Computed values

DFT-PBEsol gives the (100) surface of Ti3B4 [Immm] (7.6 Å film) a surface energy of 3.80 J m-2.
DFT (LDA) predicts that CaInClBr2(110) [Cmcm, No. 63] (film 12.2 angstroms in thickness) (remark: doubtful: it includes the strain energy of another functional's geometry) has a surface energy of 0.34 J m-2.
vdW-DF-C09 gives LaIrAl3(100) [I4mm, No. 107] (film 8.6 angstroms in thickness) (remark: doubtful: it includes the strain energy of another functional's geometry) a surface energy of 1.65 J m-2.
DFT-r2SCAN predicts that the (101) surface of Hf5MoRu4 [P4/mmm] (12.6 Å film) has a surface energy of 2.91 J m-2.